Computed values

PBEsol+DMFT predicts that the (111) surface of Co3Si (space group Pm-3m) (11.9 Å film) has a largest lasting moment of a d shell in the paramagnet of 0.781 μB, a largest instantaneous moment of a d shell of 1.585 μB and a mass enhancement of the quasiparticles of 2.041.